{"formula": "SiSSe", "case": "I substituting for Se in a sheet, 1 out of 12", "xc": "DFT-PBE", "lattice constant a [Å]": 3.421, "height between the outermost atoms [Å]": 3.353, "mean distance from the doped site to its 3 nearest neighbours [Å]": 2.933, "change in area per atom [%]": 0.929}
{"formula": "Zr₆CN₃", "sg": "R3", "case": "S substituting for N (site 1 of 3), 1 out of 9", "xc": "DFT-r2SCAN", "density of states within about 0.4 eV of the Fermi level [states/eV per atom]": 0.498}
{"formula": "wurtzite GaP", "sg": "P63mc", "case": "neutral P-on-Ga antisite, 36-atom cell, Ga-rich", "xc": "WC", "remark": "doubtful: it includes the strain energy of another functional's geometry", "formation energy [eV]": 3.33}
{"formula": "diamond cubic silicon(111) slab", "case": "slab thickness 15.8 Å, H-passivated", "xc": "revTPSS", "electron affinity [eV]": 3.92}
{"formula": "C15 Laves phase Pd₂Ba", "sg": "Fd-3m", "case": "neutral Ba vacancy, simulation box of 24 atoms", "xc": "DFT-PBE", "density of states within about 0.4 eV of the Fermi level [states/eV per atom]": 0.336}
{"formula": "ordered Sn₀.₅Ge₀.₅O₂(010) slab", "sg": "Cmmm", "case": "13.1 Å slab", "xc": "HSE06@PBE", "ionization potential [eV]": 8.80}
{"formula": "TaWSi4", "sg": "Cmmm", "case": "neutral Ta-on-Si antisite (next to 5 Si, 2 Ta and 3 W), 36-atom cell, from the pure elements", "xc": "MACE-MPA-0 (machine-learned potential)", "formation energy [eV]": 1.87}
{"formula": "In₅BN₄P₂", "sg": "P3m1", "case": "Si substituting for In (site 1 of 5), 1 out of 15", "xc": "DFT (LDA)", "calculated gap between filled and empty levels [eV]": 0.000}